At the TASK level, near-interfacial nitrogen vacancy in the SiO2/GaN(1-100) system (4.4 Å into the GaN from interface 1, site bonded to 4 Ga) (remark: one site in one model; shallow levels aren't counted) shows a stable charge state q at E_F = E_V (GaN) of 1 e and a charge state with the lowest formation energy for E_F at the CBM of GaN of -1 e.
At the TASK level, an N dangling bond (backed by two Si) near the interface of Si3N4 on GaN(1-100) (1.5 Å into the amorphous Si3N4 from interface 1) (remark: one site in one model; shallow levels aren't counted) shows a stable charge state q at E_F = E_V (GaN) of 1 e and a charge state with the lowest formation energy for E_F at the CBM of GaN of -1 e.